First-principles data

1. KCaBiF6 (P-6): r²SCAN nearest-neighbour bond length d(Bi–F) 2.37 angstrom, nearest-neighbour bond length d(Ca–F) 2.37 angstrom, nearest-neighbour bond length d(K–F) 2.52 angstrom
2. Zr2AuGa2 (P4/mbm, #127): r²SCAN closest Ga–Ga contact distance 2.50 angstrom, nearest-neighbour bond length d(Au–Ga) 2.58 angstrom, nearest-neighbour bond length d(Zr–Ga) 2.81 angstrom
3. BN2S2OF7 (P21/m): r2SCAN+rVV10 nearest-neighbour bond length d(B–F) 1.38 angstrom, nearest-neighbour bond length d(S–O) 1.40 angstrom, nearest-neighbour bond length d(N–S) 1.41 angstrom, nearest-neighbour bond length d(S–F) 1.52 angstrom
4. Rb2Pb2Te3 (C2/c): r2SCAN+rVV10 nearest-neighbour bond length d(Pb–Te) 3.05 angstrom, nearest-neighbour bond length d(Rb–Te) 3.68 angstrom
5. PbHf(AsO4)2 (C2/m, #12): r²SCAN nearest-neighbour bond length d(As–O) 1.65 angstrom, nearest-neighbour bond length d(Hf–O) 2.02 angstrom, nearest-neighbour bond length d(Pb–O) 2.57 angstrom
6. Ba12Pt5P (C2/m, #12): r2SCAN+rVV10 nearest-neighbour bond length d(Ba–Pt) 3.11 angstrom, nearest-neighbour bond length d(Ba–P) 3.14 angstrom
7. ordered LaNi2Sn0.5Ge1.5 (P-4m2, #115): r²SCAN nearest-neighbour bond length d(Ni–Ge) 2.41 angstrom, nearest-neighbour bond length d(Ni–Sn) 2.52 angstrom, nearest-neighbour bond length d(La–Ni) 3.17 angstrom
8. US2Br2 (C2/m, #12): r2SCAN+rVV10 closest S–S contact distance 2.06 angstrom, nearest-neighbour bond length d(U–S) 2.77 angstrom, nearest-neighbour bond length d(U–Br) 2.86 angstrom
9. Ag3Zn2F7 (I4/mmm, #139): r²SCAN nearest-neighbour bond length d(Zn–F) 1.98 angstrom, nearest-neighbour bond length d(Ag–F) 2.27 angstrom
10. FeNiPt2 (I4/mmm): r²SCAN nearest-neighbour bond length d(Fe–Pt) 2.65 angstrom, nearest-neighbour bond length d(Ni–Pt) 2.65 angstrom
11. AgZn2PuO6 (P1, #1): r2SCAN+U nearest-neighbour bond length d(Pu–O) 1.84 angstrom, nearest-neighbour bond length d(Zn–O) 1.93 angstrom, nearest-neighbour bond length d(Ag–O) 2.08 angstrom
12. CaZrV2O7 (C2, #5): r2SCAN+U nearest-neighbour bond length d(V–O) 1.77 angstrom, nearest-neighbour bond length d(Zr–O) 2.07 angstrom, nearest-neighbour bond length d(Ca–O) 2.24 angstrom
13. Mg2Pd6P (Immm, #71): r²SCAN nearest-neighbour bond length d(Pd–P) 2.21 angstrom, nearest-neighbour bond length d(Mg–Pd) 2.90 angstrom
14. Co2AlGe (Fm-3m, #225): r²SCAN nearest-neighbour bond length d(Co–Al) 2.46 angstrom, nearest-neighbour bond length d(Co–Ge) 2.46 angstrom
15. CuMgGe2O6 (C2/c, #15): r²SCAN nearest-neighbour bond length d(Ge–O) 1.73 angstrom, nearest-neighbour bond length d(Cu–O) 1.92 angstrom, nearest-neighbour bond length d(Mg–O) 2.04 angstrom
16. Ba3Np2N6 (I4/mmm, #139): r²SCAN nearest-neighbour bond length d(Np–N) 1.98 angstrom, nearest-neighbour bond length d(Ba–N) 2.82 angstrom
17. SrB5O7F3 (Cmc21, #36): r²SCAN nearest-neighbour bond length d(B–O) 1.36 angstrom, nearest-neighbour bond length d(B–F) 1.42 angstrom, nearest-neighbour bond length d(Sr–F) 2.43 angstrom
18. Li4RhSbO6 (C2, #5): r²SCAN nearest-neighbour bond length d(Sb–O) 1.99 angstrom, nearest-neighbour bond length d(Rh–O) 2.05 angstrom, nearest-neighbour bond length d(Li–O) 2.08 angstrom
19. Rb2IClF6 (P1, #1): r²SCAN nearest-neighbour bond length d(I–F) 1.91 angstrom, nearest-neighbour bond length d(Rb–F) 2.73 angstrom, nearest-neighbour bond length d(I–Cl) 3.07 angstrom
20. Zr3Ni2Zn3 (P-62m, #189): r²SCAN nearest-neighbour bond length d(Ni–Zn) 2.65 angstrom, nearest-neighbour bond length d(Zr–Ni) 2.65 angstrom
21. YCdInCl6 (P-31c, #163): r2SCAN+rVV10 nearest-neighbour bond length d(Cd–Cl) 2.63 angstrom, nearest-neighbour bond length d(Y–Cl) 2.64 angstrom, nearest-neighbour bond length d(In–Cl) 3.13 angstrom
22. SrCu11 (I41/amd, #141): r²SCAN closest Cu–Cu contact distance 2.43 angstrom, nearest-neighbour bond length d(Sr–Cu) 3.17 angstrom
23. CaCd2IrO6 (P21/c, #14): r²SCAN nearest-neighbour bond length d(Ir–O) 1.90 angstrom, nearest-neighbour bond length d(Cd–O) 2.24 angstrom, nearest-neighbour bond length d(Ca–O) 2.25 angstrom
24. Rb3YBi2S6 (C2/m, #12): r2SCAN+rVV10 nearest-neighbour bond length d(Y–S) 2.77 angstrom, nearest-neighbour bond length d(Bi–S) 2.84 angstrom, nearest-neighbour bond length d(Rb–S) 3.28 angstrom